DFT results

As measured, Pt on TiO2 (rutile) has a Schottky barrier for electrons of 0 eV (n-type, in hydrogen atmosphere). With r2SCAN+rVV10 with HSE06 band edges, we obtain for Pt(111)/TiO₂(110) (brookite structure) a Schottky barrier Φ_n of 0.972 eV.

With r2SCAN+rVV10, we obtain for orthorhombic CaSnO₃(001) with a W(110) (Im-3m) overlayer, coincidence cell 2 (remark: this method failed a lab check: work of separation) a work of separation (WoS) of 3.40 J/m2.

Calculations on Fm-3m ThN(111) on C2/m Lu2Si2O7(010), fit 3 with r2SCAN+rVV10 (remark: this method failed a lab check: work of separation) yield a work of separation (WoS) of 1.72 J/m2.

Calculations on tetragonal PdSe(001) with a rhombohedral LaCuO₃(01-12) overlayer with r2SCAN+rVV10 yield a shortest film–substrate distance of 2.07 angstrom and an interface dipole Δ of 0.614 eV.

Calculations on the cubic MgRh₂O₄(110)/hexagonal SrAs(10-10) heterointerface with r2SCAN+rVV10 with HSE06 band edges yield a valence-band offset (MgRh₂O₄ minus SrAs) of -1.17 eV and a conduction-band offset (MgRh₂O₄ minus SrAs) of 1.38 eV.

Calculations on I41/amd ZrSiO4(110) on Pmn21 Cu3AsS4(110) with r2SCAN+rVV10 with HSE06 band edges yield a valence-band offset (ZrSiO₄ minus Cu₃AsS₄) of -3.58 eV and a conduction-band offset (ZrSiO₄ minus Cu₃AsS₄) of 1.94 eV.

With r2SCAN+rVV10 with HSE06 band edges, we obtain for monoclinic TaAs₂(20-1) deposited on cubic CdS(110) (remark: this method failed a lab check: a barrier's change between two metals on one substrate) a Schottky barrier Φ_n of 0.235 eV and a Schottky barrier Φ_p of 1.87 eV.

Calculations on the cubic SrO(100)/cubic CaS(100) heterointerface with r2SCAN+rVV10 with HSE06 band edges yield a valence-band offset (SrO minus CaS) of 0.00985 eV and a conduction-band offset (SrO minus CaS) of 1.39 eV.

With r2SCAN+rVV10, we obtain for rhombohedral Sb₂Te₂Se(0001) with a trigonal CaMg₂Sb₂(10-11) overlayer a work of separation (WoS) of 0.337 J/m2, a shortest film–substrate distance of 3.03 angstrom and an interface dipole Δ of -0.138 eV.

Calculations on tetragonal CuInSe₂(110) with a cubic GaAs(110) overlayer with r2SCAN+rVV10 yield a work of separation (WoS) of 1.33 J/m2, a shortest film–substrate distance of 2.35 angstrom and an interface dipole Δ of -0.0833 eV.

With r2SCAN+rVV10, we obtain for rhombohedral Al₂O₃(0001) with a trigonal Mg₃Sb₂(10-11) overlayer a work of separation (WoS) of 1.59 J/m2, a shortest film–substrate distance of 2.02 angstrom and an interface dipole Δ of -0.565 eV.

Calculations on cubic CsCl(100) with a tetragonal SnF₄(001) overlayer with r2SCAN+rVV10 yield a work of separation (WoS) of 0.275 J/m2, a shortest film–substrate distance of 2.98 angstrom and an interface dipole Δ of 0.101 eV.

With r2SCAN+rVV10 with HSE06 band edges, we obtain for cubic K(111) deposited on rhombohedral SbI₃(0001) (remark: this method failed a lab check: a barrier's change between two metals on one substrate) a Schottky barrier Φ_n of 0.0660 eV and a Schottky barrier Φ_p of 2.12 eV.

Calculations on Pb₂SeTe [#166] with r2SCAN+rVV10 yield a density ρ of 8.20 g/cm3, a formation energy ΔE_cp relative to the most competing phases of 8 meV per atom and an atomization energy per atom of 3.42 eV atom⁻¹.

With r2SCAN+rVV10 with HSE06 band edges, we obtain for cubic Pb(100) deposited on orthorhombic SrN₆(113), coincidence cell 2 (remark: this method failed a lab check: a barrier's change between two metals on one substrate) a Schottky barrier Φ_n of 1.96 eV and a Schottky barrier Φ_p of 2.95 eV.

Calculations on the In₀.₅Ga₀.₅P/In₀.₅Al₀.₀₆₂₅Ga₀.₄₃₇₅P interface, coherently strained to (001)-oriented GaAs with HSE06 + spin-orbit coupling yield a conduction-band offset (In₀.₅Al₀.₀₆₂₅Ga₀.₄₃₇₅P minus In₀.₅Ga₀.₅P) of 0.0404 eV, a valence-band offset (In₀.₅Ga₀.₅P minus In₀.₅Al₀.₀₆₂₅Ga₀.₄₃₇₅P) of 0.0337 eV, a computed band gap E_g of In₀.₅Ga₀.₅P of 1.94 eV and a computed band gap E_g of In₀.₅Al₀.₀₆₂₅Ga₀.₄₃₇₅P of 2.01 eV.

Calculations on the trigonal CaMg₂Sb₂(0001)/tetragonal CuGaSe₂(110) heterointerface with r2SCAN+rVV10 with HSE06 band edges yield a valence-band offset (CaMg₂Sb₂ minus CuGaSe₂) of 0.449 eV and a conduction-band offset (CaMg₂Sb₂ minus CuGaSe₂) of 0.259 eV.

With r2SCAN+rVV10, we obtain for rhombohedral GeTe(11-20) with a hexagonal Ti₃Al(10-10) overlayer a shortest film–substrate distance of 2.49 angstrom and an interface dipole Δ of -1.22 eV.

With r2SCAN with HSE06 band edges, we obtain for a TiN contact to CdSe(10-10) (remark: this method failed a lab check: a barrier's change between two contacts on one III–V crystal; this method failed a lab check: a barrier's change between two nitrides or other such compounds on Si or Ge) a Schottky barrier Φ_n of -0.112 eV and a Schottky barrier Φ_p of 1.53 eV.

Calculations on the cubic LaN(100)/cubic AlP(110) heterointerface with r2SCAN+rVV10 with HSE06 band edges yield a valence-band offset (LaN minus AlP) of -0.459 eV and a conduction-band offset (LaN minus AlP) of -2.08 eV.

Calculations on tetragonal InGaAs₂(100) [zincblende (110)] with an orthorhombic ScAlN₂(010) [wurtzite (10-10)] overlayer with r2SCAN+rVV10 yield a work of separation (WoS) of 1.22 J/m2, a shortest film–substrate distance of 2.19 angstrom and an interface dipole Δ of -2.13 eV.

Calculations on two-layer SbS₂ with r2SCAN+rVV10 (remark: this method failed a lab check: work of separation) yield a reversible work of separation per unit interface area of 0.321 J/m2.

With r2SCAN+rVV10 with HSE06 band edges, we obtain for P63/mmc InGaO3(0001) on P-3m1 HfSe2(0001) a valence-band offset (InGaO₃ minus HfSe₂) of -3.54 eV and a conduction-band offset (InGaO₃ minus HfSe₂) of -1.25 eV.

With r2SCAN+rVV10 with HSE06 band edges, we obtain for the SnO/BiOBr vdW heterojunction (remark: this method failed a lab check: barrier for holes) a valence-band offset (BiOBr minus SnO) of -1.83 eV.